Computed values

formula  space group  functional  refractive index at 589 nm (E ⊥ c)  index of refraction along c at a wavelength of 589 nm
Ac₂CuO₄  I4/mmm  r2SCAN shifted to the HSE06 gap  2.36  2.03